First-principles data

When intermetallic Mn2CoRu5 [Pmm2] is calculated with r²SCAN, the noncollinear stabilization energy relative to the most stable collinear configuration is 30.0 meV per magnetic atom, the energy lowering due to spin noncollinearity with the structure frozen is 35.7 meV per magnetic atom, the noncoplanar energy gain ΔE vs. the lowest collinear or coplanar spin arrangement is 0.0 meV per magnetic atom, the stabilisation energy of the lowest-energy order found (collinear or non-collinear) with respect to the candidate's own magnetic order is 30.0 meV per magnetic atom, the angle between the nearest non-collinear spins is 166 degrees and the net magnetization per magnetic atom after relaxation of the spin directions is 0.27 Bohr magnetons.